Calculated properties

## Ca4WSnO8 [P4/mmm]
DFT (r2SCAN) results
DOS within ~0.4 eV of EF: 0.183 states/eV per atom

## wurtzite HgSe
DFT (PBEsol) results
formation energy per atom: -0.2 eV atom⁻¹
measured: HgSe (α, F-43m): formation enthalpy = -57 kJ/mol (298.15 K, third-law evaluation, uncertainty 20, torsion-effusion vapour pressure)